First-principles data

At the r2SCAN meta-GGA level, Na3FeO2 in P42/mnm shows a magnetic moment of 0.00 μ_B/atom.